Q: What does HSE06//r2SCAN+rVV10 give for the removal of one surface atom as H2O(g) on SiO₂(101) (α-cristobalite, 4.9 single silanols per nm² as prepared) after adsorption of HF to a coverage of 3.7 per nm² (periodic surface cell, 1.63 nm² in area) (remark: not checked against measurements; an upper bound)?
A: The removal energy of the most easily removed site found, with surface species providing any ligands is 0.62 eV.

Q: What does r2SCAN give for a germanium dangling bond back-bonded to three germanium atoms near the interface of GeO₂ with Ge(001) (0.9 Å into the Ge from interface 1, total charge 0, reaction: Ge-H + H′2 → Ge-H′ + HH′) (remark: one path at one site in one model; only H's modes are counted; not checked against measurements)?
A: The zero-point energy of the transition state minus that of the reactant state, with hydrogen is -0.078 eV, the ZPE correction to Ea,fwd with D in place of H is -0.055 eV, the ZPVE correction to the reverse reaction barrier with H is -0.044 eV, the zero-point vibrational energy correction to the reverse activation barrier, deuterium isotope is -0.031 eV, the change in reaction energy due to zero-point energy, for hydrogen is -0.034 eV and the ZPE correction to ΔE_rxn with D in place of H is -0.024 eV.

Q: What does ωB97M-V//r2SCAN+rVV10 give for BuSH adsorbed on hydroxylated monoclinic HfO2(-111), with 2.3 terminal OH and 2.3 bridging OH per nm² (coverage 0.76 per nm², intact) (remark: not checked against measurements)?
A: The adsorption energy, defined as E(adsorbate/surface) − E(surface) − E(free adsorbate) is -1.27 eV.

Task: estimate the HSE06 result for a N_O-v_O pair in HfZrO₄ [Pc] (polar orthorhombic phase, Hf and Zr in alternate (001) planes, charge 0, spin 1/2, on the O site with 1 Hf and 2 Zr at a mean 2.11 Å and the O site with 2 Hf and 2 Zr at a mean 2.19 Å, about C1 symmetry, nucleus: N with 2 Zr at 2.07 to 2.23 Å and 2 Hf at 2.13 to 2.15 Å, part of the defect, 4.47 Å from the atom with the most spin) (remark: the sign means little, as η is near 1).
Answer: e²Qq/h (¹⁴N) -0.67 MHz and asymmetry of the EFG tensor 0.98

Q: What does r2SCAN+rVV10 give for HfCp(NMe2)3 adsorbed on bare amorphous InGaZnO4 (coverage 0.86 per nm², intact) (remark: one small patch, and a learned potential made the glass)?
A: The shortest bond from adsorbate Hf to surface O is 2.09 angstrom, the shortest bond from adsorbate N to surface Zn is 2.06 angstrom, the shortest bond from adsorbate N to surface Ga is 1.99 angstrom, the largest Hf-N bond length change upon adsorption is 0.309 angstrom, the largest Hf-C bond length change upon adsorption is -0.048 angstrom and the largest C-N bond length change upon adsorption is 0.034 angstrom.

Q: What does ωB97M-V//ωB97X-D3(BJ) give for the gas-phase ligand exchange SiH3N(CH3)2 + AlH(CH3)2 → SiH4 + Al(N(CH3)2)(CH3)2?
A: The quantum tunnelling correction factor at 100 °C from the Eckart model for the highest transition state is 1, the quantum tunnelling correction factor at 200 °C from the Eckart model for the highest transition state is 1, the quantum tunnelling correction factor at 300 °C from the Eckart model for the highest transition state is 1 and the quantum tunnelling correction factor at 400 °C from the Eckart model for the highest transition state is 1.

Task: estimate the HISS result for O_i in a-In-Ga-Zn-O (In:Ga:Zn = 1:3:6) (at a site where it rests at charge 0 as a peroxide ion, with O bonded to Zn at 1.97 Å, In at 2.19 Å, and O bonded to Ga at 1.86 Å, Zn at 2.13 Å, Zn at 2.23 Å) (remark: a learned potential made the glass; not checked against measurements, and a related check on crystals missed; a single hole may be bound too weakly; one site in one model; a lower form of another sort isn't counted).
Answer: effective correlation energy U_eff -1.36 eV

Q: What does rev-vdW-DF2 give for Ru(cyclo[C(CHCH3)CHCHCHCHCH]) adsorbed on Ru(10-11)?
A: The shortest bond from adsorbate Ru to surface Ru is 2.33 angstrom, the shortest C–Ru bond length between adsorbate and surface is 2.16 angstrom, the Ru-C bond length of the adsorbed species is 2.12 angstrom and the r_max(C–C), adsorbate-internal bonds is 1.52 angstrom.

Task: estimate the rev-vdW-DF2//r2SCAN+rVV10 result for the reaction HF(g) → HF(surface, split or whole) on pristine MgO(100) after adsorption of 5.7 HF/nm² (periodic surface cell, 1.41 nm² in area) (remark: not checked against measurements; a rebuilt layer, which a real surface needn't reach).
Answer: ΔEr averaged over coverage from 0 to this value -1.75 eV and mean energy of reaction for raising the coverage from 2.8 per nm² to this value -2.09 eV

Task: estimate the RPBE//r2SCAN+rVV10 result for the reaction HexSH → C6H13* + S* + H* (in which further bonds part too; HexSH = hexanethiol) on bare molybdenum(110) (1.12 nm² of surface per supercell) (remark: r2SCAN+rVV10 missed its lab check on barriers; crowded by its periodic images).
Answer: surface reaction barrier starting from the adsorbed state 1.03 eV and transition-state energy relative to the separated reactants 0.37 eV

Q: What does rev-vdW-DF2//r2SCAN+rVV10 give for the reaction H(g) + H* → H2(g) (abstraction by a radical) at a surface Si atom on hydrogen-covered silicon (001)-2×1 surface with its in-plane lattice parameter changed by −3.0% (slab model with a 2.22 nm² lateral cell) (remark: r2SCAN+rVV10 missed its lab check on barriers; no saddle was found)?
A: The overall kinetic barrier for reaction and desorption (largest cumulative climb between any state and a later one) is 0.05 eV.

Task: estimate the transition-state theory on ωB97M-V//PBE0-D3(BJ) result for the gas-phase reaction Ti(OEt)4 → TiH(OEt)3 + MeCHO (remark: not checked against measurements; the saddle lies below the separated products).
Answer: log10[k∞(200 °C)/s⁻¹] -9.5, log10[k∞(300 °C)/s⁻¹] -5.5 and log10[k∞(400 °C)/s⁻¹] -2.6

Task: estimate the r2SCAN-D4/SMD//B3LYP-D4 result for Ge-O bond breaking by H₂O₂(aq), without O-O scission, in GeO₂ modeled as a Ge(OH)₃-OGeH₃ cluster (explicit solvation by 3 further H2O, 1 mol dm⁻³ etchant, by an associative mechanism) (remark: this method missed its lab check).
Answer: free energy of activation ΔG_act (25 °C, max. rise from reactants or any prior minimum) 41.5 kJ mol⁻¹ and lg(k/s⁻¹) per bond from Eyring theory at 25 °C and c(etchant) = 1 mol/L 5.5

Task: estimate the B2GP-PLYP-D3(BJ)//ωB97X-D3(BJ) result for the gas-phase dissociative ionization e⁻ + Ti(C5Me5) → Ti + C5Me5⁺ + 2 e⁻ (remark: not checked against measurements; a ground state's spin is unsure).
Answer: minimum energy thermochemically required for the reaction at 0 K 10.03 eV

Task: estimate the B2GP-PLYP-D3(BJ)//ωB97X-D3(BJ) result for the electron-impact fragmentation of WO₂Br gas into the cation WOBr⁺ and the atomic anion O⁻ (remark: not checked against measurements).
Answer: minimum energy thermochemically required for the reaction at 0 K 14.19 eV

Q: What does r2SCAN give for H_i in a-In-Ga-Zn-O (In:Ga:Zn = 1:3:2) (q = -1, d(H–Ga) = 1.56 Å, d(H–Zn) = 1.78 Å, d_min(H···O) = 2.37 Å) (remark: a learned potential made the glass; this method's wavenumbers just missed their lab check)?
A: The highest-frequency H vibrational mode (harmonic) is 2006 1/cm and the Bader net charge on hydrogen is -0.40 e.

Q: What does harmonic transition-state theory on rev-vdW-DF2 give for protonation of adsorbed acac by N₂H₄* to form Hacac* and NH₂NH* on Cu(111) (Hacac: acetylacetone (enol), acac: acetylacetonate) (remark: this method missed its lab check on barriers)?
A: The lg(k_rev/s⁻¹) at 300 °C, site-normalised, unit coverages is 9.6.

Task: estimate the r2SCAN molecular dynamics result for the recoil ejection of Si from the surface of bare Si0.5Ge0.5(100), with buckled dimers (p(2×2)) (kick 25° from the outward normal at a random open azimuth to the Si atom, which has 3 Si-Ge bonds to the surface and lies 0.88 Å below the highest atom, 1.22 nm² cell at 0 K, one trajectory after a recoil of 6.818 eV).
Answer: attractive force drawing Si back to the surface after 93.01 fs 0.36 eV/Å and attractive force drawing Si back to the surface after 118.68 fs 0.26 eV/Å

Q: What does B2GP-PLYP-D3(BJ)//ωB97X-D3(BJ) give for gaseous BMe(NEt2) (name: (diethylamido)(methyl)boron) (remark: not checked against measurements)?
A: The vertical ionization potential is 6.77 eV and the adiabatic ionization potential is 5.36 eV.

Q: What does RPBE give for tetragonal Al₃Zr (D0₂₃ structure) (remark: not checked against measurements)?
A: The areal ballistic conductance for transport normal to the (001) plane is 0.285 ×10¹⁵ S/m², the areal ballistic conductance for transport normal to the (100) plane is 0.427 ×10¹⁵ S/m², the areal ballistic conductance for transport normal to the (110) plane is 0.424 ×10¹⁵ S/m², the areal ballistic conductance for transport normal to the (101) plane is 0.424 ×10¹⁵ S/m², the areal ballistic conductance for transport normal to the (111) plane is 0.421 ×10¹⁵ S/m² and the average Sharvin conductance per unit area over all plane orientations is 0.383 ×10¹⁵ S/m².

Task: estimate the HSE06 result for wurtzite GaN with B on 16.7% of the cation sites (stress-free, one quasi-random Ga40B8N48 cell) (remark: not checked against measurements; functionals disagree widely).
Answer: thickness-mode electromechanical coupling coefficient kt² 0.1 %

Q: What does HSE06 on r2SCAN+rVV10 geometries give for La,Al-codoped t-ZrO₂ (P42/nmc) with 6.25% La and 6.25% Al on the cation sublattice and 3.12% of O sites vacant for charge compensation (fully relaxed Zr₂₈La₂Al₂O₆₂ supercell, one special quasi-random structure) (remark: not checked against measurements; the tetragonal cell is distorted, and is tetragonal only on average)?
A: The theoretical band gap Eg (counting any defect levels) is 5.38 eV.

Q: What does harmonic transition-state theory on RPBE//rev-vdW-DF2 give for CH₂NH* → CH₂* + NH* on Si-terminated tetragonal WSi₂(112) (remark: the surface itself rearranges)?
A: The lg(k_rev/s⁻¹) at 300 °C, site-normalised, unit coverages is -2.0.

Q: What does a collision-limit estimate on r2SCAN-D4//PBE0-D3(BJ) give for the gas-phase reaction Sn(OH) → Sn + OH (remark: not checked against measurements; spin-orbit coupling is treated only roughly)?
A: The log10 of an upper bound on the high-pressure rate constant in s⁻¹ at 200 °C is -23.3, the log10 of an upper bound on the high-pressure rate constant in s⁻¹ at 300 °C is -16.7 and the log10 of an upper bound on the high-pressure rate constant in s⁻¹ at 400 °C is -12.0.

Task: estimate the PBEsol on r2SCAN+rVV10 geometries result for a polar o-phase (Pca21) ZrO₂ (011) film with 8 layers of metal ions and vacuum on both sides (polar axis [001], H₂O-covered surfaces (5 H₂O/38 Å² each)) (remark: not checked against measurements; includes the effect of the field from its faces' net charge).
Answer: slab energy in excess of the bulk crystal and free H₂O at 0 K, divided by the total area of both surfaces -0.758 J/m2 and energy with respect to the bulk monoclinic (P21/c) phase and isolated H₂O at 0 K -171.3 meV per cation

Q: What does r2SCAN on HSE06 geometries give for interstitial F next to interstitial H in wurtzite GaN [P63mc] (charge +1, spin 1/2, about C1 symmetry, nucleus: N with 1 H at 1.02 Å and 2 Ga at 1.89 to 1.90 Å, with the most spin) (remark: a lower, rearranged state exists; in a test radical the isotropic part was over 25% off the all-electron value)?
A: The isotropic hyperfine parameter A_iso of ¹⁴N is 59.9 MHz and the dipolar hyperfine coupling T of ¹⁴N (A∥ = A_iso + 2T) is 40.8 MHz.

Q: What does LAK on r2SCAN geometries give for an In atom (bonded to 6 O; 2.99 Å from the defect) at interstitial H (charge -1; as H on metal; nearest metals Zn at 1.7 Å, In at 1.9 Å, In at 3.0 Å, In at 3.3 Å and Ga at 3.4 Å) in amorphous In-Ga-Zn oxide (In:Ga:Zn = 3:1:1) (remark: such values missed their lab check, which had only other elements; a learned potential made the glass; usually not the lowest form at this charge)?
A: The ¹¹⁵In quadrupolar coupling constant C_Q is -163 MHz.

Q: What does rev-vdW-DF2//r2SCAN+rVV10 give for the reaction Mo(C6H6)2 → C12H11Mo* + H* (by C-H scission) on bare Pt(111) (1.07 nm² cell) (remark: r2SCAN+rVV10 missed its lab check on barriers; crowded by its periodic images; its electronic state is in doubt)?
A: The transition-state energy relative to the separated reactants is -1.60 eV.

Q: What does transition-state theory on optB88-vdW//r2SCAN+rVV10 give for the reaction O-H* + PCl3 → O-PCl2* + HCl on amorphous Si₂N₂O surface terminated with 1.7 NH₂, 3.4 OH and 3.4 NH groups per nm² (1.18 nm² periodic slab, gas held at 10 Pa) (remark: r2SCAN+rVV10 missed its lab check on sticking probabilities; its edge-sharing tetrahedra may be unusually reactive; one patch of a glass that a learned potential made; the slab has a lower form; with estimated vibrations)?
A: The log10 of the forward rate constant from the adsorbed state (s⁻¹) at 250 °C is 1.7.

Task: estimate the r2SCAN result for the GSF configuration at 50% of the 1/6[112̄] slip vector on (111) in a chemically disordered fcc Al₀.₈₃₃Zn₀.₁₆₇ alloy (no solute redistribution) (remark: not checked against measurements).
Answer: generalized stacking fault energy 194 mJ/m²

Q: What does r2SCAN+rVV10//rev-vdW-DF2 give for the reaction Ni(iPr-amd)2(g) + Si2H6(g) → NiSi2(s) + 2 CH3CH(CH3)NCCH2(g) + 2 CH3CN(g) + C2H2(g) + 7 H2(g) (iPr-amd: N,N'-diisopropylacetamidinate) (remark: this method missed its lab check, putting depositions too far uphill)?
A: The E_elec(products) − E_elec(reactants) is 7.97 eV, the thermodynamic driving force as ΔG of reaction at 200 °C, each gas at 1 bar is -0.28 eV, the thermodynamic driving force as ΔG of reaction at 300 °C, each gas at 1 bar is -1.70 eV and the thermodynamic driving force as ΔG of reaction at 400 °C, each gas at 1 bar is -3.14 eV.

Task: estimate the r2SCAN+rVV10 result for the reaction MoOCl4 → MoOCl3* + Cl* on bare iridium(111) (1.02 nm² of surface per supercell) (remark: other bonds change too).
Answer: dTS(Mo–Cl) of the bond cleaved in the reaction 3.23 angstrom, lower bound on the imaginary frequency along the reaction coordinate at the transition state 77 1/cm and zero-point correction to the TS energy referenced to the separated reactants 0.00 eV